Co2Cu2Ag3Al (P4mm) | DFT (PBEsol) (remark: doubtful: the cell and its end members may not have kept one structure) | energy of mixing ΔE_mix (reference states: Co2Cu5Al and Co2Ag5Al, both in space group Pmm2): 44.86 meV atom⁻¹
Co2CuAg4Al intermetallic (P4mm, tetragonal) | BEEF-vdW (remark: doubtful: it includes the strain energy of another functional's geometry) | energy of mixing ΔE_mix (reference states: Co2Cu5Al and Co2Ag5Al, both in space group Pmm2): 46.33 meV atom⁻¹